Simulation summary

PBEsol predicts that the band of the Si-O stretch of OH bonded to Si (one mode per cell) at the reacting site after the step O-Hf(C5H5)(NMe2)(OH)* + H2O → O-Hf(C5H5)(OH)2* + HNMe2 (earlier: HfCp(NMe2)3 binds at O-H and loses NMe2 as HNMe2, then H2O replaces the grafted group's NMe2 with OH, releasing HNMe2) on hydroxylated (101) face of α-cristobalite SiO2 with 4.9 OH nm⁻² present as single silanols (1.6 nm² supercell) (remark: not checked against measurements; the product may have lower forms; rough, from few k-points) has an infrared intensity per cell, sum of the two in-plane polarizations of 140 km/mol.